Task: estimate the HISS result for H interstitial in low-density amorphous InGaZnO<sub>4</sub> (5.24 g/cm³) (structure 6, 168 atoms per cell, E<sub>F</sub> = E<sub>C</sub>, μ = ½E(H<sub>2</sub>)) (remark: a learned potential made the glass; not checked against measurements; corrected for the glass's own relaxation).
Answer: formation energy at the most stable site in charge state +1 -0.47 eV